Simulation summary

With r²SCAN+rVV10, we obtain for a single Au adatom on α-cristobalite SiO2(101) with 2.4 OSiMe3 and 2.4 OH per nm² (unreacted adsorbed state) (remark: this method missed its lab check; may include a change of the surface itself; an atom lies within the surface) a single-atom adsorption strength relative to the gas-phase atom (higher = more strongly bound) of 0.68 eV.